Computed values

CHfNTi (P3m1, No. 156) was studied in r²SCAN, where its unit-cell edge length a equals 3.091 Å, its lattice constant c equals 5.324 Å, its mass per unit volume equals 9.514 g/cc and its average nearest-neighbour interatomic distance equals 2.203 Å.